First-principles data

1. SiH2I2* → SiH2I* + I* on the Si-terminated CoSi2(111) surface with 1.3 iPr-amd/nm² preadsorbed, 1.49 nm² cell, iPr-amd: N,N'-diisopropylacetamidinate: RPBE//rev-vdW-DF2 (remark: not checked against measurements) energy change of the surface reaction, each species adsorbed on its own -0.19 eV
2. the reaction cyclo[CCHCHCHCHCH]* → CHCHCHCHCCH* on Cu(111): r2SCAN+rVV10//rev-vdW-DF2 (remark: not checked against measurements) energy change of the surface reaction, each species adsorbed on its own 1.33 eV
3. reaction CH3* → CH2* + H* on Si-terminated PtSi(011) (axes b < a < c) precovered with 3.8 CH3 per nm², lateral cell area: 1.58 nm²: optB88-vdW//rev-vdW-DF2 (remark: not checked against measurements) energy change of the surface reaction, each species adsorbed on its own 0.78 eV
4. reaction Zr(MeCp)2* + H* → Zr(MeCp)* + MeCpH* on Si-terminated ZrSi2(021) (axes c < a < b), MeCpH: 1-methylcyclopentadiene: RPBE//rev-vdW-DF2 (remark: this method puts whole depositions too far uphill) energy change of the surface reaction, each species adsorbed on its own -0.01 eV
5. SiHF(ads) → SiF(ads) + H(ads) on HfSi(210) (Si termination, b < c < a setting): rev-vdW-DF2 (remark: not checked against measurements) energy change of the surface reaction, each species adsorbed on its own 0.29 eV
6. glassy SiO_x at x = 1.5 (Si44O66 structural model), reaction Si-O + NH3 → Si-NH2 + H-O of one molecule with one Si-O bond, site selected for a low-lying product state, Si–O distance 1.63 Å, first shell of 4 O for the attacked Si and 2 Si for the leaving O, Si–O–Si = 153°: PBE0-D3(BJ) on r2SCAN+rVV10 geometries (remark: the same calculation in r2SCAN+rVV10 missed its lab check on reaction energies; the glass is a bond-switching model) net reaction energy E_rxn (reference: molecule in vacuum and empty glass matrix, negative values favorable) 0.02 eV
7. WCl6* + BH2* → WCl5* + BH2Cl* on W(110): optB88-vdW//rev-vdW-DF2 (remark: this method puts whole depositions too far uphill) energy change of the surface reaction, each species adsorbed on its own -2.95 eV
8. otherwise H-covered Ge(001) with a (2×1) reconstruction, reaction SnCl3* + H* → SnCl2* + HCl(g) (elimination from an adsorbed fragment; the group's Cl leaves with the other site's H) at the two atoms of one dimer (Ge-SnCl3 and Ge-H), lateral cell area of 2.56 nm²: HSE06-D3(BJ)//r2SCAN+rVV10 (remark: not checked against measurements; the surface rearranged as it relaxed) best-site reaction energy, products separated 1.21 eV
9. loss of one Cl atom from adsorbed SiCl3F to the Si/Ti-terminated Ti5Si3(0001) surface, leaving SiCl2F* and Cl*: RPBE//rev-vdW-DF2 (remark: not checked against measurements; the program warned about an electronic state) energy change of the surface reaction, each species adsorbed on its own -1.88 eV
10. CH3OH(ads) → CH2OH(ads) + H(ads) on Ru(0001) at a PF3 precoverage of 2.9 nm⁻², lateral cell area: 1.02 nm²: RPBE//rev-vdW-DF2 (remark: not checked against measurements) energy change of the surface reaction, each species adsorbed on its own 0.23 eV
11. SiH2Cl2* → SiHCl2* + H* on Ni/Si-terminated NiSi(111) with 2.6 preadsorbed PF3 per nm², lateral cell area: 1.16 nm²: r2SCAN+rVV10//rev-vdW-DF2 (remark: not checked against measurements) energy change of the surface reaction, each species adsorbed on its own -1.55 eV
12. the reaction ZrF4* + AlH2* → AlH2F* + ZrF3* on Al-terminated D023-ZrAl3(110): optB88-vdW//rev-vdW-DF2 (remark: this method puts whole depositions too far uphill) energy change of the surface reaction, each species adsorbed on its own 0.48 eV